DFT results

According to HSE12s, a (110) film of Ag3Cu (about 8 Å thick ({100} on the underlying cubic axes), with Cd for the outermost Ag) (remark: doubtful: the k-mesh, or the interpolation on it, may be too coarse) has an electron work function of 4.04 eV.
According to r2SCAN+D3(BJ), a sheet of TaWS3Se (space group Cm) (2 layers) (remark: doubtful) has an electron work function of 5.99 eV.
At the GGA-PBEsol level, the (010) face of nickel zirconium germanide (Ni2Zr2Ge3) (space group Cmcm) (film thickness 8.5 Å) shows an electron work function of 4.33 eV.
According to BEEF-vdW, the (100) face of tantalum rhodium silicide (TaRhSi) (space group Pnma) (film thickness 9.5 Å) has an electron work function of 4.96 eV.
According to GGA-PBEsol, the (110) face of Sc-Zr-Ag compound Sc4ZrAg5 (space group P4/mmm) (film thickness 9.5 Å) has an electron work function of 3.69 eV.
At the vdW-DF-C09 level, Sc4CNO2(100) surface (space group I4/mmm) (film thickness 11.2 Å) (remark: doubtful) shows an electron work function of 2.31 eV.
According to r2SCAN meta-GGA, the (010) face of In-Sn compound InSn5 (space group Cmmm) (film thickness 21.6 Å) has an electron work function of 4.26 eV.
According to HSE06 hybrid DFT, the (10-11) surface of Mg2Hf2Pt3 (space group R-3m) (11.7 Å film) has an electron work function of 3.20 eV.